GGA-PBEsol run on HfZr3S6(010) in C2/m, 5.3 Å thick finished: work function = 4.40 eV
GGA-PBEsol run on TiVGe(101) in P4/nmm, 9.5 Å thick finished: work function = 3.23 eV
PBE0 run on Mg2SnZnO4 in Pm, neutral V_O (next to 1 Mg, 2 Sn and 1 Zn), periodic cell with 32 atoms finished: calculated largest energy gap near the Fermi level = 1.905 eV, calculated energy gap between occupied and unoccupied states = 1.905 eV
LDA run on FeNiCu2 in P4mm, (110) surface, 3.5 Å film finished: magnetic moment per atom = 0.91 μB/atom
GGA-PBEsol run on ScZr9In2 in P4/mmm, neutral Zr-on-In antisite, 24-atom cell finished: density of states within about 0.4 eV of the Fermi energy = 1.228 states/eV per atom
LDA run on TaCr2 in Fd-3m finished: density of states within about 0.4 eV of the Fermi energy = 1.092 states/eV per atom
GGA-PBEsol run on Zr3Ir2RhAl3 in P-62m finished: wavenumber of the lowest-lying optical phonon at the Brillouin zone centre (negative if imaginary) = 108.5 cm⁻¹
HSE run on Sr2CuO2Br(11-20) in R-3m, 6.0 Å thick finished: electron affinity (EA) = 1.49 eV
WC run on NiAs-type TiSe(11-20), 6.7 Å thick (remark: doubtful: it includes the strain energy of another functional's geometry) finished: E_surf = 1.10 J/m²
r²SCAN run on BaAuSn, (100) film, about 10 Å thick (on the ordered crystal's own axes) (remark: doubtful) finished: work function = 2.98 eV
r2SCAN+SOC run on Ba2Au3Si in Pmm2, neutral Si_Au (next to 3 Au), periodic cell with 24 atoms finished: density of states within about 0.4 eV of the Fermi energy = 0.507 states/eV per atom
HSE run on SrMgZn(11-20) in P-6m2, 7.2 Å thick (remark: doubtful) finished: density of states within about 0.2 eV of the Fermi energy = 0.682 states/eV per atom
GGA-PBEsol run on Ti5IrGa2 in I4/mmm finished: E_f = -0.54 eV per atom
HSE run on chalcopyrite ZnGeAs2 finished: calculated largest energy gap near the Fermi level = 1.118 eV, calculated energy gap between occupied and unoccupied states = 1.118 eV; vs lab value: band gap = 1.15 eV
r²SCAN run on Ge6C in R3m, neutral V_C (site 1 of 2), periodic cell with 42 atoms finished: density of states within about 0.4 eV of the Fermi energy = 0.139 states/eV per atom
r2SCAN+SOC run on Nb5Si3 in I4/mcm finished: density of states within about 0.4 eV of the Fermi energy = 0.394 states/eV per atom